Calculated properties

[r²SCAN+rVV10] tetragonal TaMoN(001) on a cubic TaN(100) substrate, lattice match 2: work of separation = 1.65 J/m², shortest distance across = 2.02 Å, contact potential = -0.400 eV
[r²SCAN+rVV10] orthorhombic In4Se3(100) on a tetragonal Sm2O2Te(102) substrate: work of separation = 1.10 J/m², shortest distance across = 2.27 Å, interface dipole = 2.16 eV
[r²SCAN+rVV10] fcc Al(111) on an anti-Ruddlesden–Popper Ca4Bi2O(001) substrate (remark: this method failed a lab check: work of separation): work of separation = 0.806 J/m²
[r²SCAN+rVV10] cubic GaP(110) on a trigonal Ge2Sb2Te5(0001) substrate: work of separation = 0.299 J/m², shortest distance across = 3.45 Å, interface dipole = 0.273 eV
[r²SCAN+rVV10] monoclinic ScAl3N4(010) [wurtzite (11-20)] on a hexagonal WSe2(0001) substrate: work of separation = 0.412 J/m², shortest distance across = 3.00 Å, interface dipole = -0.0723 eV
[r²SCAN+rVV10] rhombohedral B13C2(0001) on a grossite CaAl4O7(110) substrate (remark: this method failed a lab check: work of separation): work of separation = 2.48 J/m²
[r²SCAN+rVV10] tetragonal InBi(001) on a cubic CoSi2(110) substrate: work of separation = 1.26 J/m², shortest distance across = 2.46 Å, contact potential = -0.521 eV
[r²SCAN+rVV10] tetragonal HgCdTe2(100) [zincblende (110)] on a tetragonal PbTiO3(100) substrate: work of separation = 0.412 J/m², shortest distance across = 2.23 Å, interface dipole = 0.393 eV
[r²SCAN+rVV10] Fd-3m ZnGa2O4(110) on Pa-3 PtAs2(110), fit 2: work of separation = 1.32 J/m², shortest distance across = 2.07 Å, interface dipole = 0.684 eV
[r²SCAN+rVV10] LaAlO3(10−10) covered by TiAl(101) (remark: this method failed a lab check: a work of adhesion's change between two substrates): work of separation = 1.54 J/m², work of adhesion (at most twice the metal's surface energy) = 1.54 J/m², contact angle = 104 degrees
[r²SCAN+rVV10] P-3m1 Ge2As2Te5(0001) on R-3m Sb2Te3(0001): work of separation = 0.362 J/m², shortest distance across = 3.71 Å, interface dipole = 0.200 eV
[r²SCAN+rVV10] trigonal CaSb2O6(11-20) on a rhombohedral BaTiF6(11-20) substrate: work of separation = 0.982 J/m², shortest distance across = 1.85 Å, interface dipole = 0.598 eV
[r²SCAN+rVV10] hexagonal C(0001) on an orthorhombic RuGa2(010) substrate (remark: this method failed a lab check: work of separation): work of separation = 0.381 J/m²
[r²SCAN+rVV10] enargite-type Cu3PSe4(010) on a fluorite CaF2(111) substrate: work of separation = 0.330 J/m², shortest distance across = 2.43 Å, interface dipole = 0.433 eV
[r²SCAN+rVV10] tetragonal MnIr(112) on an orthorhombic CuTe(001) substrate: work of separation = 1.56 J/m², shortest distance across = 2.65 Å, contact potential = -0.360 eV
[r²SCAN+rVV10] bcc Ta(110) on a cubic V3Sb(110) substrate, lattice match 2: work of separation = 4.89 J/m², shortest distance across = 2.33 Å, contact potential = 1.20 eV
[r²SCAN+rVV10] tetragonal CuAlSe2(110) on a cubic K2O(110) substrate: work of separation = 1.54 J/m², shortest distance across = 1.69 Å, interface dipole = 3.18 eV
[r²SCAN+rVV10] cubic AcH2(110) on a tetragonal ZnGeAs2(101) substrate (remark: this method failed a lab check: work of separation): work of separation = 1.66 J/m²
[r²SCAN+rVV10] hexagonal NiSb(10-10) on a cubic LaAlO3(110) substrate, lattice match 2 (remark: this method failed a lab check: work of separation): work of separation = 0.519 J/m²
[r²SCAN+rVV10] cubic NiAl(111) on a trigonal CaZn2P2(0001) substrate (remark: this method failed a lab check: work of separation): work of separation = 2.89 J/m²
[r²SCAN+rVV10] tetragonal MgF2(101) on a hexagonal MoSe2(0001) substrate: work of separation = 0.279 J/m², shortest distance across = 3.08 Å, interface dipole = 0.0379 eV
[r²SCAN+rVV10] tetragonal Cu2WS4(001) on a cubic GaAs(100) substrate: work of separation = 0.423 J/m², shortest distance across = 2.78 Å, interface dipole = -0.420 eV
[r²SCAN+rVV10] NiPS3 in bilayer form (remark: this method failed a lab check: work of separation): work of separation = 0.278 J/m²
[r²SCAN+rVV10] bcc Na(111) on an orthorhombic CoB(001) substrate, lattice match 2: work of separation = 1.74 J/m², shortest distance across = 2.46 Å, contact potential = -2.24 eV